According to WC, TiW2NbSi4 in Pmm2 has a N(E) within ~0.2 eV of E$_{F}$ of 0.463 states/eV per atom.
At the LAK level, TaZrN in P4/nmm, tetragonal shows a N(E) within ~0.2 eV of E$_{F}$ of 0.505 states/eV per atom.